Simulation summary

[r2SCAN-D4//rev-vdW-DF2] solid Ti(C11H21Si2)(C5H4SiMe3)Cl2 (C11H21Si2 has SMILES C[Si](C)(C)c1cc[c-]([Si](C)(C)C)c1, C5H4SiMe3 has SMILES C[Si](C)(C)c1cc[cH-]c1), molecular solid, P21/c, 4 f.u. per primitive cell (remark: the same calculation in rev-vdW-DF2 missed its lab check on differences between like compounds): magnitude of the static lattice energy (vibrations neglected) = 133.6 kJ/mol, approximate solid-to-gas enthalpy change at 298 K (static energy change − 2RT) = 128.6 kJ/mol, dispersion component (D4) of the static energy of sublimation = 89.2 kJ/mol
[rev-vdW-DF2] solid Zn(C13H30N3S)2 (C13H30N3S has SMILES CC(C)(C)N=S(C)(=NC(C)(C)C)[N-]C(C)(C)C), molecular crystal, space group C2/c, 2 formula units per primitive cell, an ordered model of a disordered crystal (remark: this method missed its lab check on differences between like compounds; this functional's sublimation energies depend on the pseudopotentials): magnitude of the static lattice energy (vibrations neglected) = 157.5 kJ/mol, approximate solid-to-gas enthalpy change at 298 K (static energy change − 2RT) = 152.5 kJ/mol, cohesive energy of the crystal relative to unrelaxed molecules = 172.4 kJ/mol, monomer relaxation energy E(optimized) − E(crystal geometry) = -14.9 kJ/mol
[rev-vdW-DF2] solid Ga(C9H15N2)(Me)2 (C9H15N2 has SMILES CC(C)(C)NCc1ccc[n-]1), molecular crystal, sp. gr. P21/c, Z(primitive) = 4, assumed isotypic with the Al analogue (remark: this method missed its lab check on differences between like compounds; this functional's sublimation energies depend on the pseudopotentials): magnitude of the static lattice energy (vibrations neglected) = 115.6 kJ/mol, approximate solid-to-gas enthalpy change at 298 K (static energy change − 2RT) = 110.7 kJ/mol, cohesive energy of the crystal relative to unrelaxed molecules = 126.4 kJ/mol, monomer relaxation energy E(optimized) − E(crystal geometry) = -10.8 kJ/mol
[r2SCAN+rVV10//rev-vdW-DF2] solid Hf(C6H10NO)2(NEt2)2 (C6H10NO has SMILES CN=C(C)C=C(C)[O-]), molecular crystal, sp. gr. C2/c, Z(primitive) = 2, assumed isotypic with the Zr analogue (remark: the same calculation in rev-vdW-DF2 missed its lab check on differences between like compounds): magnitude of the static lattice energy (vibrations neglected) = 140.4 kJ/mol, approximate solid-to-gas enthalpy change at 298 K (static energy change − 2RT) = 135.5 kJ/mol